Calculated properties

According to r2SCAN+rVV10, Sr4AsI5 (space group C2/m) has a 4s-projected electron count per As site in the occupied bands of 1.8, an occupied As 4s band centre relative to the VBM of -8.64 eV, a 4p-projected electron count per As site in the occupied bands of 5.0, an occupied As 4p band centre relative to the VBM of -0.50 eV, a 5p-projected electron count per I site in the occupied bands of 5.7 and an occupied I 5p band centre relative to the VBM of -2.71 eV. According to r²SCAN, Cr4 Nb1 V3 (space group P4/mmm, No. 123) has a 4d-projected electron count per Nb site in the occupied bands of 4.4, a niobium 4d band centre (filled states only, Fermi level at zero) of -2.27 eV, a 3d-projected electron count per V site in the occupied bands of 3.9, a vanadium 3d band centre (filled states only, Fermi level at zero) of -1.54 eV, a 3d-projected electron count per Cr site in the occupied bands of 5.2 and a chromium 3d band centre (filled states only, Fermi level at zero) of -1.65 eV. According to r2SCAN+U, Ni1 O6 Pt2 Zn1 (space group Cmmm, No. 65) has a 3d-projected electron count per Zn site in the occupied bands of 9.9, an occupied Zn 3d band centre relative to the VBM of -5.31 eV, a 3d-projected electron count per Ni site in the occupied bands of 8.4, an occupied Ni 3d band centre relative to the VBM of -2.17 eV, a 5d-projected electron count per Pt site in the occupied bands of 7.6 and an occupied Pt 5d band centre relative to the VBM of -4.21 eV. At the r²SCAN level, Ca2 Ga3 Rh4 Sn1 (space group P4̄m2, No. 115) shows a 5s-projected electron count per Sn site in the occupied bands of 1.3, a tin 5s band centre (filled states only, Fermi level at zero) of -8.05 eV, a 5p-projected electron count per Sn site in the occupied bands of 2.6 and a tin 5p band centre (filled states only, Fermi level at zero) of -3.54 eV.